Computed values

NiPdPt$_{5}$Sn (Pmmm, No. 47) / SOGGA (remark: doubtful: the average over energy may be far from the value at the Fermi level itself, and can even change the other way) / density of states within about 0.4 eV of the Fermi level 1.204 states/eV per atom
Cl$_{5}$O$_{2}$Y$_{2}$ (Cmmm, No. 65) / r2SCAN / volume 27 Å³/atom
FeTi$_{2}$V$_{3}$ (R$\bar{3}$m, No. 166) / r2SCAN / density of states within about 0.4 eV of the Fermi level 1.025 states/eV per atom
Al$_{2}$ScSi (I$\bar{4}$m2, No. 119), (100) facet, 3.9 Å film / HSE06 / density of states within about 0.2 eV of the Fermi level 0.591 states/eV per atom
anti-CdCl2-type yttrium hypocarbide, neutral $\mathrm{V_{C}}$, 36-atom cell, C-rich / r2SCAN / formation energy 1.7 eV
ordered In$_{0.875}$Al$_{0.125}$Sb (Amm2, No. 38), neutral $\mathrm{In_{i}}$, 32-atom cell, from the pure elements / vdW-DF2 (remark: doubtful: it includes the strain energy of another functional's geometry) / formation energy 2.4 eV
Ge$_{2}$Sn$_{2}$Sr, (11$\bar{2}$0) slab, about 10 Å thick (on the ordered crystal's own axes), with Al for the outermost Sn / HSE06 / calculated band gap 0.0 eV
CuN$_{2}$P (I$\bar{4}$2d, No. 122) / HSE06 / calculated widest gap near the Fermi level 3.333 eV / calculated gap between filled and empty levels 3.333 eV
Ge$_{4}$Hf$_{2}$Ti$_{3}$ (P2$_{1}$/c, No. 14), (010) facet, 13.7 Å film / PBEsol / density of states within about 0.2 eV of the Fermi level 0.749 states/eV per atom
HfTiCu (I4mm), (110) surface, 10.7 Å film / HISS / calculated band gap 0.0 eV
Ga2Te5 (Cmc21), sheet, 2 layers / HSE06+D3 (remark: doubtful) / electron affinity 3.8 eV
NbReS$_{4}$ (P$\bar{1}$, No. 2) / r2SCAN-L / density of states within about 0.4 eV of the Fermi level 0.346 states/eV per atom
As$_{4}$Fe (C2/m, No. 12), $\mathrm{Se_{As}}$ (next to 3 As and 1 Fe), 1 in 24 / HSE06 / calculated widest gap near the Fermi level 0.350 eV / calculated gap between filled and empty levels 0.000 eV
silver aluminium oxide (AgAlO$_{2}$) (Pna2$_{1}$, No. 33), (100) facet, 5.3 Å film / MACE-MPA-0 (machine-learned potential) / surface energy 0.6 J/m2
Ga$_{4}$InPSb$_{4}$ (R3m, No. 160), (11$\bar{2}$0) facet, 4.3 Å film / PBEsol / surface energy 0.4 J/m2
Ga2SeS (R3m), neutral Se-on-Ga antisite (next to 1 Ga and 3 Se), 28-atom cell, from the pure elements / rev-vdW-DF2 (remark: doubtful) / formation energy 3.0 eV
Cd$_{5}$S$_{3}$Te$_{3}$Zn (Cm, No. 8), neutral $\mathrm{S_{Te}}$ (site 3 of 3), 36-atom cell / HSE06 / calculated widest gap near the Fermi level 1.472 eV / calculated gap between filled and empty levels 1.472 eV
strontium selenite (SrSeO$_{3}$) (Pnma, No. 62), $\mathrm{Zr_{Se}}$, 1 in 8 / LDA (remark: doubtful: it includes the strain energy of another functional's geometry) / substitution energy -5.3 eV
Al$_{6}$Rh$_{5}$Ru (Immm, No. 71) / HSE06 / density of states within about 0.4 eV of the Fermi level 0.122 states/eV per atom
Ag$_{2}$NiO$_{2}$Se$_{2}$Sr$_{2}$ (I4/mmm, No. 139) / HSE06 (remark: doubtful: it includes the strain energy of another functional's geometry) / formation energy -1.5 eV/atom
P$_{8}$Sc$_{3}$Y$_{5}$ (R$\bar{3}$m, No. 166) / PBEsol / elastic constant C44 79.12 GPa / Poisson's ratio (Hill average) 0.233 / longitudinal speed of sound in a polycrystal 6.531 km/s / transverse speed of sound in a polycrystal 3.852 km/s / elastic Debye temperature 464.0 K
Sn$_{3}$SrTi (P6$_{3}$/mmc, No. 194), (11$\bar{2}$0) facet, 3.5 Å film / HSE06 / calculated band gap 0.0 eV
SnTi$_{2}$Zn (I4/mmm, No. 139), (100) facet, 6.0 Å film / r2SCAN+D3(BJ) / surface energy 1.8 J/m2
CrNiPt$_{2}$ (I$\bar{4}$m2, No. 119), $\mathrm{Ag_{Ni}}$, 1 in 8 / PBEsol / lattice constant a 3.732 Å / lattice constant c 7.702 Å / mean distance from the doped site to its 12 nearest neighbours 2.721 Å / change in volume per atom 1.571 %
MnPZr (Pnma, No. 62), (010) facet, 7.2 Å film / HSE12 / density of states within about 0.2 eV of the Fermi level 0.324 states/eV per atom / spin polarisation near the Fermi level -15.83 % / largest spin moment on one atom 3.997 μB
GeZr$_{2}$, (101) slab, about 10 Å thick, with Si for the outermost Ge / AM05 / work function 2.9 eV
AgBaSSe$_{2}$Y (Cmcm, No. 63), neutral $\mathrm{Y_{Ba}}$, 36-atom cell, from the pure elements / r2SCAN / formation energy 2.4 eV
Ga$_{2}$S$_{5}$Se$_{3}$Zr$_{4}$ (Cm, No. 8) / PBEsol / density 4.606 g/cm³ / mean distance to the nearest neighbour 2.636 Å / lattice constant a 12.48 Å / lattice constant b 7.203 Å / lattice constant c 7.236 Å / β of the conventional cell 91.60 °
HfSeTe (Cm, No. 8), $\mathrm{I_{Te}}$ (site 4 of 5), 1 in 10 / r2SCAN+D3(BJ) / density of states within about 0.4 eV of the Fermi level 0.249 states/eV per atom
Mo$_{3}$S$_{2}$Te$_{6}$W (Cm, No. 8), neutral $\mathrm{V_{Te}}$ (site 1 of 6), 24-atom cell, from the pure elements / PBEsol (remark: doubtful: it includes the strain energy of another functional's geometry) / formation energy 2.3 eV
Bi$_{3}$SbSe$_{3}$Te$_{3}$ (Cm, No. 8) / HSE06+D3(BJ) / calculated widest gap near the Fermi level 0.693 eV / calculated gap between filled and empty levels 0.693 eV
ordered GeS$_{0.375}$Te$_{0.625}$ (Cm, No. 8), neutral $\mathrm{S_{Ge}}$ (site 3 of 5), 32-atom cell, from the pure elements / r2SCAN (remark: doubtful: it includes the strain energy of another functional's geometry) / formation energy 1.1 eV